Crystal & System & Method & Remark & O K-edge σ$_{abs}$ at peak 1 of 3 [Mb] & O K-edge XAS intensity at the top of peak 2 of 3 (as a cross section) [Mb] & O K-edge NEXAFS cross section at the 3rd of 3 maxima [Mb] \\
\hline
amorphous InGaZnO4 & O atom (neighbours Ga at 1.79 Å (which has 4 O), In at 2.05 Å (5 O), Zn at 2.09 Å (5 O)), defect-free, quenched sample 1, 1 eV broadening, energy scale calibrated to ZnO's measured peak & r²SCAN with half a core hole & not checked against measurements; a learned potential made the glass & 1.05 & 0.93 & 0.48 \\